## NaSmP2S6 [P21/c, no. 14]
revPBE+D3 results
remark: 4f levels left out
computed band gap: 2.8 eV